r2SCAN+U predicts that Cl6Li2MnSn (space group R3) has a Mn 3d PDOS per atom integrated over occupied states of 5.2, a manganese 3d band centre (filled states only, valence band top at zero) of -3.30 eV, a Sn 5s PDOS per atom integrated over occupied states of 1.9, a tin 5s band centre (filled states only, valence band top at zero) of -4.53 eV, a Sn 5p PDOS per atom integrated over occupied states of 1.3 and a Cl 3p PDOS per atom integrated over occupied states of 5.6.

r2SCAN+rVV10 predicts that C14H10N4O4 (space group P-1) has a N 2p PDOS per atom integrated over occupied states of 3.5 and a nitrogen 2p band centre (filled states only, valence band top at zero) of -3.65 eV.

r2SCAN+U predicts that CrF6La (space group R-3m) has a La 5d PDOS per atom integrated over occupied states of 0.8, a lanthanum 5d band centre (filled states only, valence band top at zero) of -4.56 eV, a La 4f PDOS per atom integrated over occupied states of 0.2, a lanthanum 4f band centre (filled states only, valence band top at zero) of -3.80 eV, a Cr 3d PDOS per atom integrated over occupied states of 3.9 and a chromium 3d band centre (filled states only, valence band top at zero) of -2.05 eV.

r2SCAN+rVV10 predicts that CsO4SbTi (space group P2_1/m) has a Sb 5p PDOS per atom integrated over occupied states of 1.5, an antimony 5p band centre (filled states only, valence band top at zero) of -3.30 eV, an O 2p PDOS per atom integrated over occupied states of 5.0 and an oxygen 2p band centre (filled states only, valence band top at zero) of -2.41 eV.